First-principles data

In3AsSb2 (space group P3m1, #156), neutral In-site vacancy (next to 3 As and 1 Sb), 24-atom cell
functional: revPBE
remark: doubtful
electronic density of states near the Fermi level (within about 0.4 eV): 0.380 states/eV per atom